## Ru₆CoAu (Pm3̄, cubic)
LDA results
remark: doubtful
net spin moment: 0.0 Bohr magnetons per atom

## YFe₂Sn₂ (I4/mmm, tetragonal)
SCAN results
net spin moment: 1.1 Bohr magnetons per atom

## FePt₂ (I4₁/amd, tetragonal)
OFR2 results
remark: not the ground state
net spin moment: 0.0 Bohr magnetons per atom

## Co3Cu3Sn2 (Pmmm)
PBEsol results
net spin moment: 0.1 Bohr magnetons per atom